Simulation summary

Calculations on an O atom (in CH4O2S, which has no bond to the surface; bonded to H and S; donating an H bond to O) of reacted MeSO3H (split into CH4O2S (with no bond to the surface) and O (on Si)) on OH- and H-passivated Si(100)-2×1 (one of each per dimer, OH lining one side of the row and H the other) (adsorbed at an areal density of 0.85/nm²) with PBEsol ΔSCF on r2SCAN+rVV10 geometries (remark: its lab check passed, but had no case like this; other products may be lower) yield a binding energy Eb of the oxygen 1s level with respect to the vacuum level of the surface without adsorbates (calibrated to one measured line) of 537.09 eV.

With r2SCAN ΔSCF, we obtain for an O atom (neighbours In at 2.07 Å (which has 4 O), In at 2.13 Å (4 O), In at 2.26 Å (5 O), In at 2.29 Å (5 O); 3.95 Å from the defect) at an O vacancy (charge +2; the missing O was bonded to 4 In; nearest metals In at 2.2 Å, In at 2.3 Å, In at 2.3 Å, In at 2.7 Å and In at 3.6 Å) in amorphous In2O3 (a-In2O3) (remark: not checked against measurements; a learned potential made the glass; includes a lasting rearrangement of the glass; without the cell's charged background, about 0.2 eV higher per unit of positive charge) an O 1s XPS binding energy shift vs. the mean over O atoms in the defect-free film of 1.05 eV.

Calculations on the reaction O-H* + Hf(NEtMe)4 → O-Hf(NEtMe)3* + HNEtMe (Hf(NEtMe)4 = tetrakis(ethylmethylamido)hafnium) on native oxide of tungsten, modeled as amorphous WO3 with 4.1 OH per nm² (lateral cell area 1.46 nm², under 10 Pa of gas) with transition-state theory on HSE06-D3(BJ)//r2SCAN+rVV10 (remark: not checked against measurements; an upper limit; one patch of a glass that a learned potential made) yield an EA (Arrhenius) for volatile product desorption at 250 °C of 0.75 eV and a decadic logarithm of the rate constant for release of the gaseous product from the surface in s⁻¹ at 250 °C of 11.9.

Calculations on the reaction MoF6 → MoF5* + F* (opening one of the surface's Si-O bonds) on methylated amorphous SiO2 (a model of SiOCH), with 2.8 Si-CH3 and 1.4 OH per nm² (1.45 nm² cell, gas at 10 Pa) with transition-state theory on rev-vdW-DF2//r2SCAN+rVV10 (remark: this method missed its lab check on sticking probabilities; one patch of a glass that a learned potential made; the product can fall back, so it assumes a further step that takes 1 s; the slab may have a lower form; with estimated vibrations) yield a base-10 logarithm of the per-site net rate in s⁻¹ at 150 °C, assuming no competing reactions of -10.2, a base-10 logarithm of the per-site net rate in s⁻¹ at 250 °C, assuming no competing reactions of -10.4, a base-10 logarithm of the per-site net rate in s⁻¹ at 350 °C, assuming no competing reactions of -10.9 and a base-10 logarithm of the per-site net rate in s⁻¹ at 450 °C, assuming no competing reactions of -11.3.